DFT results

Q: What does r2SCAN on r2SCAN+rVV10 geometries give for a surface Hf atom (bonded to 6 O, and to C of the adsorbate; 1.4 Å below the adsorbate-free surface's top heavy atom) beside intact adsorbed Ru(EtCp)2 on pristine monoclinic HfO2(-111) (adsorbed at an areal density of 0.76/nm²)?
A: The Hf Bader charge (ground state) is 2.62 e and the Bader charge on Hf in the core-hole state, including the charge of the hole is 2.72 e.